We ran r2SCAN with HSE06's shift on glassy Ge0.33As0.12Se0.55 (remark: a learned potential made the glass; this method failed a lab check: Tauc gap, between like materials) and found that its theoretical Tauc gap is 1.25 eV. We ran r2SCAN with HSE06's shift on amorphous La83Hf17 oxide (remark: a learned potential made the glass) and found that its theoretical Tauc gap is 5.03 eV and its refractive index at a wavelength of 633 nm is 2.095. When glassy Hf0.62Ge0.31Si0.07O2 is calculated with r2SCAN with HSE06's shift (remark: a learned potential made the glass), the theoretical Tauc gap is 5.33 eV and the refractive index at a wavelength of 633 nm is 1.933. When glassy Ge0.17Sb0.3Te0.34Se0.19 is calculated with r2SCAN+rVV10 (remark: a learned potential made the glass), the dens. is 5.554 g/cm³, the E is 22.8 GPa, the average CN is 2.77, the avg. bond length is 2.751 angstrom and the per-atom formation energy is -0.0347 eV/atom. We ran r2SCAN+rVV10 on glassy Sb0.27Te0.34Se0.39 (remark: a learned potential made the glass) and found that its dens. is 5.487 g/cm³, its E is 20.1 GPa, its avg. bond length is 2.719 angstrom and its per-atom formation energy is -0.0694 eV/atom. We ran r2SCAN with HSE06's shift on glassy Sn0.33In0.26Al0.24Ga0.17O1.665 (remark: a learned potential made the glass) and found that its refractive index at a wavelength of 633 nm is 1.971. We ran r2SCAN+rVV10 on glassy Si0.57Ca0.17B0.14Ti0.12O1.76 (remark: a learned potential made the glass) and found that its dens. is 2.612 g/cm³, its E is 67.9 GPa, its mean cationic coordination number ⟨CN⟩ is 4.33, its avg. bond length is 1.819 angstrom and its per-atom formation energy is -3.02 eV/atom. When amorphous Zn73Si27 oxide is calculated with r2SCAN meta-GGA (remark: a learned potential made the glass), the total dielectric constant (electronic + ionic) is 9.11. When glassy In0.74Ge0.13Sn0.13O1.63 is calculated with r2SCAN meta-GGA (remark: a learned potential made the glass), the total dielectric constant (electronic + ionic) is 16.7. When glassy Nb0.71La0.29O2.21 is calculated with r2SCAN with HSE06's shift (remark: a learned potential made the glass), the theoretical Tauc gap is 4.33 eV and the refractive index at a wavelength of 633 nm is 2.149. When glassy Si0.7La0.3O1.85 is calculated with r2SCAN meta-GGA (remark: a learned potential made the glass), the ΔE_form is -3.16 eV/atom. We ran a learned potential on glassy Ge0.115As0.24Sb0.23Te0.112Se0.303 and found that its dens. is 5.100 g/cm³, its atomic number density ρ_0 is 33.18 atoms/nm³ and its mean coordination number (MCN) is 2.855.